DFT results

## Cs2NaInF6 in Fm-3m
r2SCAN results
elastic shear modulus: 21.9 GPa
E-modulus: 56 GPa

## CaMnO2 in P42/mmc
r²SCAN+U results
maximum local magnetic moment: 4.25 Bohr magnetons
magnetic polarization J: 0.00 T
E(lowest non-FM order) − E(FM): -24 meV per magnetic atom

## wurtzite MgS in P63mc
r²SCANh results
calculated bandgap: 4.7 eV

## CsCoCrSe3 in Cmcm
r²SCAN+rVV10 results
volume: 25 A^3/atom

## Pb5S2Br6 in C2/m
HSE06+D3 results
calculated bandgap: 2.4 eV

## CsAgF4 in I4/mcm
HSE06 results
calculated minimum direct band gap: 4.13 eV

## lithium monoarsenide in P21/c
HSE06 results
calculated minimum direct band gap: 1.24 eV

## Cs2HgGeO4 in C2
r²SCANh results
calculated minimum direct band gap: 3.65 eV
crystallographic density Dx: 6.34 g cm⁻³